Within r2SCAN, the (11-20) face of ordered Ga0.4Al0.6As (space group Cm, no. 8) (6.0 Å slab) is found to have a theoretical minimum direct band gap of 0.738 eV.
An As substitutional on Se in WNbS2Se2 (space group P-6m2, no. 187) (doped with 25% arsenic) was studied in LDA, where its N(E) within ~0.4 eV of E_F equals 0.411 states/eV per atom.
lithium gallium aluminum oxide (Li3Ga2AlO6) (space group C2/m, no. 12) was studied in MACE-MPA-0 (machine-learned potential), where its V/N equals 8.8 Å^3/atom.
The neutral O vacancy (site 3 of 4) in ordered Sn0.5Si0.5O2 (space group P2_1, no. 4) (24 atoms per supercell, pure elements as reference) was studied in LAK (remark: doubtful: it includes the strain energy of another functional's geometry), where its formation energy equals 3.90 eV.